Computed values

Q: What does HSE06 give for a normally bonded Si-Si pair near the interface between SiO2 and the (001) face of Si0.75Ge0.25 constrained to the Si in-plane lattice parameter (d_int = 1.5 Å (in Si0.75Ge0.25, from interface #1)) (remark: one site in one model; shallow levels aren't counted)?
A: The stable charge state across the Si0.75Ge0.25 band gap is 0.00 e.